r2SCAN+rVV10 predicts that the reaction Se-Se + HF → Se-F + H-Se of one molecule with one Se-Se bond in non-crystalline As2Se3 (at one 2.37 Å bond picked as typical, with the attacked Se bonded to 1 Se and 1 As, and the leaving Se to 1 Se and 1 As at an angle of 90° to the bond, in the product) (remark: a learned potential made the glass) has a Bader charge on the attacked Se atom of 0.31 e, a Bader charge on the leaving Se atom of -0.11 e, a q_Bader(F of the molecule) of -0.65 e and a Bader charge of the transferred hydrogen of 0.00 e.